{"compound": "Sn5Zn3O8", "space_group": "P4mm", "method": "r2SCAN+rVV10", "density ρ [g/cm³]": 5.838, "mean nearest-neighbour distance [angstrom]": 2.060, "a [angstrom]": 5.439, "unit-cell edge length c [angstrom]": 8.822, "average distance between Zn and its 4 nearest neighbours [angstrom]": 1.987}
{"compound": "Au2TaZr2", "space_group": "I4/mmm", "method": "r²SCAN", "density ρ [g/cm³]": 12.93, "mean nearest-neighbour distance [angstrom]": 2.907, "average distance between Zr and its 14 nearest neighbours [angstrom]": 3.141}
{"compound": "Ru3CuAg4Co4", "space_group": "Cm", "method": "r²SCAN", "density ρ [g/cm³]": 10.13, "mean nearest-neighbour distance [angstrom]": 2.550, "a [angstrom]": 9.730, "cell parameter along the b axis [angstrom]": 5.333, "unit-cell edge length c [angstrom]": 8.008, "β (conventional cell) [°]": 125.3}
{"compound": "Sr3MnNi2O9", "space_group": "P-3m1", "method": "r²SCAN", "density ρ [g/cm³]": 5.813, "mean nearest-neighbour distance [angstrom]": 2.052, "a [angstrom]": 5.383, "unit-cell edge length c [angstrom]": 6.592, "average distance between Ni and its 6 nearest neighbours [angstrom]": 1.909, "average distance between Mn and its 6 nearest neighbours [angstrom]": 1.892}
{"compound": "CdAl4SbAs3Se", "space_group": "Pm", "method": "GGA-PBEsol", "density ρ [g/cm³]": 4.284, "mean nearest-neighbour distance [angstrom]": 2.483, "a [angstrom]": 7.139, "cell parameter along the b axis [angstrom]": 4.136, "unit-cell edge length c [angstrom]": 17.12, "β (conventional cell) [°]": 97.87}
{"compound": "LaLuO2Bi2S4", "space_group": "Imma", "method": "r2SCAN+D3(BJ)", "density ρ [g/cm³]": 6.797, "mean nearest-neighbour distance [angstrom]": 2.460, "a [angstrom]": 5.582, "cell parameter along the b axis [angstrom]": 5.590, "unit-cell edge length c [angstrom]": 27.94, "average distance between Lu and its 4 nearest neighbours [angstrom]": 2.192}
{"compound": "Ir2Zr2SiGe", "space_group": "Pmn2_1", "method": "r²SCAN", "density ρ [g/cm³]": 11.26, "mean nearest-neighbour distance [angstrom]": 2.578, "a [angstrom]": 4.000, "cell parameter along the b axis [angstrom]": 6.596, "unit-cell edge length c [angstrom]": 7.465, "average distance between Ge and its 9 nearest neighbours [angstrom]": 2.694}
{"compound": "TiSi3O8", "space_group": "Immm", "method": "r²SCAN", "density ρ [g/cm³]": 4.252, "mean nearest-neighbour distance [angstrom]": 1.784, "a [angstrom]": 5.516, "cell parameter along the b axis [angstrom]": 6.011, "unit-cell edge length c [angstrom]": 6.128, "average distance between Ti and its 6 nearest neighbours [angstrom]": 1.917}
{"compound": "PdW3", "space_group": "Pm-3n", "method": "r²SCAN", "density ρ [g/cm³]": 17.45, "mean nearest-neighbour distance [angstrom]": 2.575, "a [angstrom]": 5.003, "average distance between Pd and its 12 nearest neighbours [angstrom]": 2.797}
{"compound": "TiAgYS4", "space_group": "Imma", "method": "HSE", "density ρ [g/cm³]": 4.008, "mean nearest-neighbour distance [angstrom]": 2.486, "a [angstrom]": 7.300, "cell parameter along the b axis [angstrom]": 7.835, "unit-cell edge length c [angstrom]": 10.80, "average distance between Ti and its 6 nearest neighbours [angstrom]": 2.452}
{"compound": "Cu3RhCo2Zr3Si6", "space_group": "F222", "method": "r²SCAN", "density ρ [g/cm³]": 6.703, "mean nearest-neighbour distance [angstrom]": 2.402, "a [angstrom]": 5.291, "cell parameter along the b axis [angstrom]": 10.07, "unit-cell edge length c [angstrom]": 15.87, "average distance between Rh and its 8 nearest neighbours [angstrom]": 2.513}
{"compound": "Zn3Mg2S2O3", "space_group": "P1", "method": "HSE", "density ρ [g/cm³]": 3.976, "mean nearest-neighbour distance [angstrom]": 2.054, "a [angstrom]": 4.965, "cell parameter along the b axis [angstrom]": 5.971, "unit-cell edge length c [angstrom]": 6.033, "average distance between O and its 4 nearest neighbours [angstrom]": 2.009}